Simulation summary

According to r2SCAN+rVV10//rev-vdW-DF2, BOC(CF3)(CHC(CF3)(O))* on Ir(100) (remark: the same calculation in rev-vdW-DF2 missed its lab check) has an E_form relative to BH3, H2O, CH4, HF and H2 gases of 5.55 eV.